Computed values

According to HSE06 hybrid DFT, VTl2Cl6 (I4/mmm) has a calculated E_gap of 1.82 eV.
At the r2SCAN+SOC level, Mn2YSi2 (I4/mmm) shows an orbital moment of Mn for c-axis magnetisation of 0.020 μ_B and an orbital magnetic moment of manganese with spins along the a axis of 0.021 μ_B.
At the r2SCAN+SOC level, AlMnCu2Te4 (I-42m) shows a MAE per unit volume of 0.050 MJ/m³ and a MCA energy of 0.068 meV per magnetic atom.
According to r2SCAN meta-GGA, NiCrY2Si2C (Cm) has a Weiss temperature of 272 K.
According to r2SCAN meta-GGA, Pd8NiCr2 (C2/m) has an average net Bader charge per Cr atom of 0.96 e, an average net Bader charge per Ni atom of 0.39 e and an average net Bader charge per Pd atom of -0.29 e.
At the r2SCAN+SOC level, Fe2Co5AlB2 (P4/mbm) shows an orbital moment of Fe for c-axis magnetisation of 0.049 μ_B and an orbital magnetic moment of iron with spins along the a axis of 0.052 μ_B.
According to r2SCAN+SOC, Cu3Pt2Ni3 (Pmmm) has an orbital moment of Pt for c-axis magnetisation of 0.065 μ_B and an orbital magnetic moment of platinum with spins along the a axis of 0.072 μ_B.
According to r2SCAN meta-GGA, AuPt2Sc (I-4m2) has a V_zz at the Au nucleus of 14.2 ×10²¹ V/m² and an asymmetry parameter η of the Au EFG tensor of 0.00.
At the r2SCAN meta-GGA level, Pt2NiCa2 (Immm) shows a V_zz at the Pt nucleus of -29.4 ×10²¹ V/m² and an asymmetry parameter η of the Pt EFG tensor of 0.84.
According to r2SCAN+rVV10 with HSE06 band edges, Bi vacancy in KBiS2 (R-3m) (in the growth that favours it most) (remark: further charges may be stable) has a defect formation energy at the valence band maximum (q = +3) of -0.17 eV.
At the r2SCAN+SOC level, Ga2Pd4FeSc (P4/mmm) shows a MAE per unit volume of -0.26 MJ/m³ and a MCA energy of -0.20 meV per magnetic atom.
According to r2SCAN meta-GGA, Ga2Rh4CoMn (P4/mmm) has a V_zz at the Mn nucleus of -0.39 ×10²¹ V/m², an asymmetry parameter η of the Mn EFG tensor of 0.00, a Mn NQCC (absolute value) of 3.13 MHz, a max. NQR freq. (Mn) of 0.938 MHz, a V_zz at the Co nucleus of -15.2 ×10²¹ V/m² and an asymmetry parameter η of the Co EFG tensor of 0.00.
At the HSE06+SOC level, the junction between AlGaN (Al content 62.5%) and InAlN (In content 18.75%) grown on GaN(0001) (remark: the electron barrier from the first layer into the second missed its lab check) shows a calculated E_g(In0.1875Al0.8125N) of 3.908 eV.
At the r2SCAN meta-GGA level, Ca2Pd3AuAl4 (P-4m2) shows a V_zz at the Au nucleus of 15.5 ×10²¹ V/m² and an asymmetry parameter η of the Au EFG tensor of 0.00.
According to r2SCAN meta-GGA, IrRuLaGe2 (I-4m2) has a V_zz at the Ru nucleus of -0.61 ×10²¹ V/m².
At the r2SCAN meta-GGA level, Al8Cr4Er (I4/mmm) shows an antiferromagnetic ordering temperature in the absence of 4f moments of 1700 K and a highest magnon speed of 130 km s⁻¹.
At the r2SCAN+SOC level, KScCrBr6 (C2/c) shows an orbital moment per Cr atom for M ∥ [1 0 0.63] of 0.003 μ_B.
According to r2SCAN meta-GGA, RuYNaH6 (F-43m) (for T = 300 K) has a median v_g (heat carriers) of 3.1 km s⁻¹.
At the HSE06+SOC level, GaGeS (R-3m) shows a Seebeck coefficient S of the undoped material at 300 K of -176 μV K⁻¹.
At the r2SCAN+rVV10 level, PdCuS4 (P-1) shows a total magnetic moment per atom of 0.00 μ_B/atom.
According to r2SCAN+SOC, mobile holes (h⁺) in In2Sc4O9 (P-3c1) has a maximum PF/τ at 300 K of 18 ×10¹⁰ W/(m K² s), a maximum PF/τ at 600 K of 26 ×10¹⁰ W/(m K² s) and a maximum PF/τ at 900 K of 28 ×10¹⁰ W/(m K² s).
According to r2SCAN meta-GGA, the Mössbauer signal from 193Ir nuclei in IrMg3 (Pnma) has an Ir quadrupole splitting of -0.91 mm/s, a V_zz at the Ir nucleus of -5.51 ×10²¹ V/m² and an asymmetry parameter η of the Ir EFG tensor of 0.66.
According to r2SCAN+SOC, mobile holes (h⁺) in Bi4GeSe7 (P-3m1) (remark: The undoped crystal's own electrons and holes change the coefficient by 10 μV/K or more up to 10¹⁸ per cm³ at 300 K, up to 10¹⁹ at 600 K and up to 10²⁰ at 900 K, and the second set's often at heavier doping and lower temperature too. Those values, of which some even have their sign reversed, hang on the gap, and on giving electrons and holes the same relaxation time. r2SCAN usually makes a gap too narrow. HSE06 gives these bands a gap of 0.23 eV) has a maximum PF/τ at 300 K of 17 ×10¹⁰ W/(m K² s), a maximum PF/τ at 600 K of 31 ×10¹⁰ W/(m K² s) and a maximum PF/τ at 900 K of 37 ×10¹⁰ W/(m K² s).
At the HSE06+SOC level, InBiS2 (C2/c) shows a thermoelectric power of the undoped crystal along its lowest-resistivity direction at 300 K of -1 μV K⁻¹, a thermoelectric power of the undoped crystal along its lowest-resistivity direction at 600 K of -1 μV K⁻¹, a thermoelectric power of the undoped crystal along its lowest-resistivity direction at 900 K of -2 μV K⁻¹ and an undoped Seebeck coefficient along the second-best conducting direction at 600 K of -4 μV K⁻¹.
At the r2SCAN with HSE06 band edges level, Si-site Al in rhombohedral Ca3SiO5 (R3m) (at (0, 0, 0.66) on Wyckoff site 3a, growth optimized to form this defect) (remark: further charges may be stable; The perfect crystal gains by a distortion that a defect or a carrier set off in another calculation, so it is probably unstable at 0 K, and these numbers are for the undistorted form) shows a defect formation energy at the valence band maximum (q = 0) of 0.54 eV.
At the r2SCAN+SOC level, Ru4MnV3 (R-3m) shows a MAE per unit volume of -0.17 MJ/m³ and a MCA energy of -0.11 meV per magnetic atom.
At the r2SCAN meta-GGA level, the Mössbauer signal from 193Ir nuclei in Ir4Tb5Ge10 (P4/mbm) shows an Ir quadrupole splitting of -1.54 mm/s, a V_zz at the Ir nucleus of -8.84 ×10²¹ V/m² and an asymmetry parameter η of the Ir EFG tensor of 0.92.
According to r2SCAN meta-GGA, the Mössbauer signal from 197Au nuclei in AuCu6Pd12 (R-3) has an Au quadrupole splitting of -0.17 mm/s, a V_zz at the Au nucleus of -1.61 ×10²¹ V/m² and an asymmetry parameter η of the Au EFG tensor of 0.00.
At the r2SCAN+SOC level, Ir2NiCr (I4/mmm) shows an orbital moment of Cr for c-axis magnetisation of 0.010 μ_B, an orbital moment of Ir for c-axis magnetisation of 0.121 μ_B, an orbital magnetic moment of nickel with spins along the a axis of 0.031 μ_B and an orbital magnetic moment of iridium with spins along the a axis of 0.114 μ_B.
At the r2SCAN meta-GGA level, Pt2IrLa4 (C2/m) shows an elastic constant C15 of 2.6 GPa and an elastic constant C25 of -0.2 GPa.
At the r2SCAN meta-GGA level, the Mössbauer signal from 193Ir nuclei in Ga3Ir2Sc3 (P-62m) shows an Ir quadrupole splitting of 3.86 mm/s, a V_zz at the Ir nucleus of 25.0 ×10²¹ V/m² and an asymmetry parameter η of the Ir EFG tensor of 0.00.
According to r2SCAN meta-GGA, Mg6PtGa (I4/mmm) has a V_zz at the Pt nucleus of -3.49 ×10²¹ V/m² and an asymmetry parameter η of the Pt EFG tensor of 0.00.